| Compound | Space group | Theory | Calculated E_gap [eV] |
|---|---|---|---|
| tetragonal BeHgPb2As4 | #121 | DFT (r2SCAN) | 0.00 |
| Cs2RbKF4 | P2/m | hybrid DFT (HSE06) | 7.48 |